1. AgCu2AuSn2 (space group I4mm): PBE mean atomic volume 19.2 Å³/atom
2. Rb₄Ca₃CdCl₁₂ (space group Im-3m), under uniaxial strain of -0.75% in the [001] direction: LDA (remark: doubtful) direction-averaged hole mass mh (harmonic mean) 1.473 m_0
3. ordered Sn₀.₅Si₀.₅Se₂ (space group C2): LDA CBM effective mass 0.34 m_0
4. BeIBr (space group Ima2), under biaxial strain of -3.6% in the (001) plane, other dimensions fixed: r2SCAN+D3(BJ) strain energy per atom 8.350 meV atom⁻¹, mean in-plane stress (negative in compression) -1.303 GPa
5. In3Al4P3As4 (space group R3m): r2SCAN calculated VBM–CBM gap 1.34 eV
6. HfGeN₂ (space group C2/m): r2SCAN density of electronic states g(E) within roughly 0.2 eV on either side of the Fermi level 0.098 states/eV per atom
7. InGaAlP₃ (space group P3m1): PET-MAD-S 1.6+D3(BJ) (machine-learned potential) mean atomic volume 21.8 Å³/atom
8. WMoNi₃Al₇ (space group P312): MACE-MPA-0 (machine-learned potential) E_f -0.21 eV per atom